First-principles data

* Na2RuO4 (P21/c): r2SCAN Néel point 23 K, magnetic transition temperature (MFA) 95 K, Curie–Weiss θ -106 K, magnon band width 25 meV, maximum spin-wave velocity 11 km s⁻¹, lowest spin-wave speed c_min 2.7 km s⁻¹